DFT results

At the r2SCAN+U level, cubic Ca3Cr2Ti3O12 (Ia-3d) shows a magnitude of e²qQ/h at the Cr site of 2.10 MHz, a Cr NQR frequency ν_NQR (highest line) of 1.05 MHz, a principal EFG component V_zz at the Ti site of -4.88 ×10²¹ V/m², an asymmetry parameter of the electric field gradient at Ti of 0.00, a magnitude of e²qQ/h at the Ti site of 29.1 MHz and a Ti NQR frequency ν_NQR (highest line) of 6.25 MHz.
According to DFT-r2SCAN, tetragonal LaRuGe (P4/nmm) has a magnitude of e²qQ/h at the Ru site of 24.2 MHz, a Ru NQR frequency ν_NQR (highest line) of 7.27 MHz, a principal EFG component V_zz at the Ge site of -1.26 ×10²¹ V/m², an asymmetry parameter of the electric field gradient at Ge of 0.00, a magnitude of e²qQ/h at the Ge site of 5.98 MHz and a Ge NQR frequency ν_NQR (highest line) of 0.997 MHz.
According to DFT-r2SCAN, Cu6IO8Br (Fm-3m) has a magnitude of e²qQ/h at the I site of 9.05 MHz, an I NQR frequency ν_NQR (highest line) of 2.72 MHz, a principal EFG component V_zz at the Br site of -0.21 ×10²¹ V/m², an asymmetry parameter of the electric field gradient at Br of 0.00, a magnitude of e²qQ/h at the Br site of 1.54 MHz and a Br NQR frequency ν_NQR (highest line) of 0.771 MHz.
According to DFT-r2SCAN, orthorhombic V6MnAl (Amm2) has a magnitude of e²qQ/h at the Al site of 1.58 MHz and an Al NQR frequency ν_NQR (highest line) of 0.475 MHz.
At the DFT-r2SCAN level, BaRu2Ga2B (P4/mmm) shows a magnitude of e²qQ/h at the Ru site of 83.9 MHz, a Ru NQR frequency ν_NQR (highest line) of 22.9 MHz, a principal EFG component V_zz at the Ga site of 1.25 ×10²¹ V/m², an asymmetry parameter of the electric field gradient at Ga of 0.00, a magnitude of e²qQ/h at the Ga site of 5.17 MHz and a Ga NQR frequency ν_NQR (highest line) of 2.59 MHz.
According to r2SCAN+U+rVV10, tetragonal K3Mn2I2Cl5 (I4/mmm) has a magnitude of e²qQ/h at the I site of 285 MHz and an I NQR frequency ν_NQR (highest line) of 85.5 MHz.
At the DFT-r2SCAN level, UCu2Ge2 (I4/mmm) shows a magnitude of e²qQ/h at the Ge site of 41.7 MHz and a Ge NQR frequency ν_NQR (highest line) of 6.94 MHz.
According to DFT-r2SCAN, trigonal NaLaBe2H8 (P-3) has a magnitude of e²qQ/h at the La site of 43.9 MHz, a La NQR frequency ν_NQR (highest line) of 9.41 MHz, a principal EFG component V_zz at the Be site of 0.42 ×10²¹ V/m², an asymmetry parameter of the electric field gradient at Be of 0.00, a magnitude of e²qQ/h at the Be site of 0.542 MHz and a Be NQR frequency ν_NQR (highest line) of 0.271 MHz.